DFT results

## Ga$_2$O$_3$ with an amorphous structure, Ga atom (bonded to 5 O at 1.87 to 2.03 Å) (the higher in coupling of 2 such), defect-free quenched configuration #7
r2SCAN results
remark: such values missed their lab check; a learned potential made the glass
⁷¹Ga NMR quadrupolar coupling parameter C_Q: 19.6 MHz
quadrupolar asymmetry parameter η$_Q$: 0.41

## In-Ga-Zn oxide (amorphous, 2:3:1 metal atomic ratio), Ga atom (bonded to 4 O; 3.50 Å from the defect) at an O vacancy holding two H (charge +2; as one H on metal and a hydroxyl; the missing O was bonded to 1 In and 2 Ga; nearest metals Ga at 1.9 Å, In at 2.1 Å, Ga at 2.5 Å, In at 3.1 Å and Ga at 3.5 Å)
r2SCAN results
remark: such values missed their lab check; a learned potential made the glass
⁷¹Ga NMR quadrupolar coupling parameter C_Q: -17.5 MHz
quadrupolar asymmetry parameter η$_Q$: 0.67

## In-Ga-Zn oxide (amorphous, 1:4:1 metal atomic ratio), Ga atom (bonded to 5 O at 1.84 to 2.03 Å), defect-free quenched configuration #4
HSE06 on r²SCAN geometries results
remark: such values missed their lab check; a learned potential made the glass
⁷¹Ga NMR quadrupolar coupling parameter C_Q: -8.5 MHz

## amorphous In-Ga oxide (In:Ga = 1:2), Ga atom (bonded to 4 O; 3.92 Å from the defect) at an O vacancy (charge 0; the missing O was bonded to 2 In and 2 Ga; nearest metals In at 1.8 Å, Ga at 2.1 Å, Ga at 2.1 Å, In at 2.6 Å and Ga at 3.3 Å)
r2SCAN results
remark: such values missed their lab check; a learned potential made the glass; the sign means little, as η is near 1
⁷¹Ga NMR quadrupolar coupling parameter C_Q: 14.5 MHz
quadrupolar asymmetry parameter η$_Q$: 0.92